[PBE] SmAlO3 perovskite, ISPIN = 1: density = 6.96 g/cm³; vs measured: SmAlO3 (perovskite, Pnma): density 7.18 g/cm³
[r2SCAN] LiGaO2 in P41212: energy of formation = -2.20 eV/atom
[r2SCAN] Cs2PuO4 in I4/mmm: energy of formation = -2.45 eV/atom
[r2SCAN+rVV10] Ni2FeCl7 in C2/m: volume = 20.9 Å³/atom
[r2SCAN] ZrNb2B6 in P6/mmm: net moment = 0.00 μB/atom
[r2SCAN] B2 ZrPd in Pm-3m: net moment = 0.00 μB/atom
[r2SCAN] NaGeIrO4 in P4122: density = 7.27 g/cm³, energy above competing phases = 55 meV/atom, cohesive energy = 4.83 eV/atom
[r2SCAN] EuHfO3 in Imma (remark: the magnetic order is undecided): largest atomic moment = 6.72 μB, magnetisation = 1.20 T, lead of parallel spins over the best other order = 1 meV per magnetic atom
[r2SCAN+U] Zn2CoWO6 in R3: density = 7.26 g/cm³, energy above competing phases = 56 meV/atom
[r2SCAN] TlMnRhSe3 in R3m: largest atomic moment = 4.13 μB, magnetisation = 0.00 T, lead of parallel spins over the best other order = -132 meV per magnetic atom
[r2SCAN] CdP4 in P21/c: electronic permittivity by r2SCAN = 11.28
[r2SCAN] Li6SiS4I2 in P21: energy of formation = -1.31 eV/atom